Computed values

A Te antisite on the vanadium site (Te_V) in LiVO5Te (space group P212121) (at the allowed chemical potentials that minimize its formation energy) was studied in r²SCAN with HSE06 band edges, where its defect formation energy at mid-gap equals 0.99 eV. Within r²SCAN with HSE06 band edges, Fe substituting for Ge (Fe_Ge) in Ba2GeO4 (space group P21/c) (at the allowed chemical potentials that minimize its formation energy) (remark: further charges may be stable) is found to have a defect formation energy at mid-gap of 0.00 eV. Within r²SCAN with HSE06 band edges, P substituting for Si (P_Si) in BaSi7N10 (space group Pc) (lattice site 2a (0.42 0.03 0.34), growth environment most favourable for its incorporation) is found to have a defect formation energy at mid-gap of 0.69 eV. Nb on Hf's site in SrCa3Hf4O12 (space group Pm) (site 2c at 0.49 0.25 0.96, in the growth that favours it most) was studied in r²SCAN with HSE06 band edges (remark: further charges may be stable), where its defect formation energy at mid-gap equals -0.84 eV.